Computed values

We ran r2SCAN+rVV10 on Pb$_{4}$Si$_{3}$Sn$_{5}$ (space group P3m1, No. 156) and found that its DOS near E$_{F}$ (about ±0.4 eV) is 0.195 states/eV per atom.